Computed values

Compound; Symmetry; Theory; Result
GaPdLa; Imm2, orthorhombic; PET-OMat-S (machine-learned potential); "G_Hill 16.48 GPa; isotropic Young's modulus in the Voigt–Reuss–Hill (VRH) scheme 45.81 GPa; isotropic Poisson ratio (VRH) 0.390; aggregate compressional wave velocity VP 3.428 km s⁻¹; speed of sound (shear waves, polycrystal) 1.457 km s⁻¹; Debye temperature derived from elastic moduli 173.8 K"
InTlNa2F6; R3, rhombohedral; SevenNet-0 (machine-learned potential); "G_Hill 11.86 GPa; isotropic Young's modulus in the Voigt–Reuss–Hill (VRH) scheme 31.27 GPa; elastic modulus C11 50.23 GPa; elastic modulus C12 24.00 GPa; elastic modulus C13 19.24 GPa; elastic modulus C33 36.94 GPa"
Sn3PdAu4; Pmm2, orthorhombic; PET-MAD-S 1.6 (machine-learned potential); "G_Hill 14.91 GPa; isotropic Young's modulus in the Voigt–Reuss–Hill (VRH) scheme 42.32 GPa; isotropic Poisson ratio (VRH) 0.419; aggregate compressional wave velocity VP 2.990 km s⁻¹; speed of sound (shear waves, polycrystal) 1.119 km s⁻¹; Debye temperature derived from elastic moduli 135.3 K"
BiIrTe; Pca21, orthorhombic; PET-MAD-S 1.6 (machine-learned potential); "G_Hill 68.87 GPa; isotropic Young's modulus in the Voigt–Reuss–Hill (VRH) scheme 171.4 GPa; isotropic Poisson ratio (VRH) 0.245; aggregate compressional wave velocity VP 4.062 km s⁻¹; speed of sound (shear waves, polycrystal) 2.362 km s⁻¹; Debye temperature derived from elastic moduli 271.6 K"
ordered InP0.8Sb0.2; Imm2, orthorhombic; PET-OMAD-S (machine-learned potential); "G_Hill 26.65 GPa; isotropic Young's modulus in the Voigt–Reuss–Hill (VRH) scheme 69.40 GPa; isotropic Poisson ratio (VRH) 0.302; Vickers hardness (empirical model) 4.023 GPa; aggregate compressional wave velocity VP 4.317 km s⁻¹; speed of sound (shear waves, polycrystal) 2.298 km s⁻¹"
Rh4Zr4Zn3Mg; I4mm, tetragonal; MACE-MPA-0 (machine-learned potential); "G_Hill 50.66 GPa; isotropic Young's modulus in the Voigt–Reuss–Hill (VRH) scheme 133.9 GPa; highest Γ-point phonon frequency of the simulation cell 272.3 cm^-1; mixing energy relative to MgZrRh and ZnZrRh in the P4/nmm structure -7.436 meV atom⁻¹; isotropic Poisson ratio (VRH) 0.322; aggregate compressional wave velocity VP 4.874 km s⁻¹"
AlScMgS4; Imma, orthorhombic; PET-OMAD-S (machine-learned potential); "G_Hill 38.79 GPa; isotropic Young's modulus in the Voigt–Reuss–Hill (VRH) scheme 100.5 GPa; isotropic Poisson ratio (VRH) 0.295; aggregate compressional wave velocity VP 7.016 km s⁻¹; speed of sound (shear waves, polycrystal) 3.785 km s⁻¹; Debye temperature derived from elastic moduli 466.0 K"
Al2GaAgIr2Ti3; Amm2, orthorhombic; SevenNet-l3i5 (machine-learned potential); "G_Hill 34.21 GPa; isotropic Young's modulus in the Voigt–Reuss–Hill (VRH) scheme 94.24 GPa; isotropic Poisson ratio (VRH) 0.377; aggregate compressional wave velocity VP 4.430 km s⁻¹; speed of sound (shear waves, polycrystal) 1.966 km s⁻¹; Debye temperature derived from elastic moduli 263.0 K"
Pd2CuCo9; Immm, orthorhombic; MACE-MPA-0 (machine-learned potential); "G_Hill 90.24 GPa; isotropic Young's modulus in the Voigt–Reuss–Hill (VRH) scheme 232.7 GPa; highest Γ-point phonon frequency of the simulation cell 228.2 cm^-1; mixing energy relative to Co3Pd and Co3Cu in the I4/mmm structure 6.687 meV atom⁻¹; isotropic Poisson ratio (VRH) 0.289; aggregate compressional wave velocity VP 5.696 km s⁻¹"
ordered Sn0.5Ge2.5Pb; Cmm2, orthorhombic; PET-OMAD-S (machine-learned potential); "G_Hill 19.88 GPa; isotropic Young's modulus in the Voigt–Reuss–Hill (VRH) scheme 52.35 GPa; isotropic Poisson ratio (VRH) 0.317; aggregate compressional wave velocity VP 3.371 km s⁻¹; speed of sound (shear waves, polycrystal) 1.747 km s⁻¹; Debye temperature derived from elastic moduli 190.4 K"
Tl2CuAgS4; I-42m, tetragonal; SevenNet-l3i5 (machine-learned potential); "G_Hill 13.22 GPa; isotropic Young's modulus in the Voigt–Reuss–Hill (VRH) scheme 36.48 GPa; elastic modulus C11 64.06 GPa; elastic modulus C12 46.25 GPa; elastic modulus C13 44.14 GPa; elastic modulus C33 57.95 GPa"
In2AlNP2; I-4m2; PET-OMAD-S (machine-learned potential); "G_Hill 40.69 GPa; isotropic Young's modulus in the Voigt–Reuss–Hill (VRH) scheme 105.7 GPa; elastic modulus C11 158.5 GPa; elastic modulus C12 37.23 GPa; elastic modulus C13 69.00 GPa; elastic modulus C33 121.4 GPa"